InB3N4 in Cm / rev-vdW-DF2 / elastic Debye temperature θD 569.6 K
Nb3Si2Sn2Ti in P-3m1, P-3m1 order with 20% unlike pairs / DFT (PBEsol) / bulk elastic modulus 132 GPa
SrBi4O6Br2 in I4/mmm / r2SCAN+D3(BJ) / C33 35.44 GPa / C44 23.67 GPa / Poisson's ratio (Voigt–Reuss–Hill average) 0.234
AuCuIn8Ni2 in P422 / vdW-DF3-opt2 / mean density of states in a window of roughly ±0.4 eV centred on EF 0.427 states/eV per atom